UGeTe4 (Cmc21, No. 36) was studied in HSE06+D3, where its largest site-resolved magnetic moment equals 2.04 μ_B and its magnetisation μ0M equals 0.00 T.